DFT results

Ba2LiCuAs2 (space group Amm2) was studied in DFT-LDA (remark: doubtful: the gap is so narrow that the bands may be crossed or inverted), where its calculated electronic band gap equals 0.14 eV.
Within DFT (PBEsol), Sc2Co3CuAu3 (space group Cm) is found to have an electronic DOS in a window of about ±0.4 eV centered on the Fermi energy of 0.747 states/eV per atom, a spin polarization near the Fermi level of -36.47 % and a largest single-site spin moment (m_max) of 1.428 μ_B.
Within r2SCAN meta-GGA, a Te-on-P substitution (Te_P) (6-fold site) in Mo2P3 (space group P-6m2) (1 in 21) is found to have a unit-cell parameter a of 3.340 Å, a length of lattice vector c of 8.259 Å, a ⟨d⟩ from the doped site to its 6 NNs of 2.621 Å and a per-atom volume change ΔV/V0 of 2.441 %.
A (001) slab of Au5Ag6Zn (space group Immm) (6.0 Å film) was studied in r2SCAN meta-GGA, where its γ_surf equals 1.03 J/m2.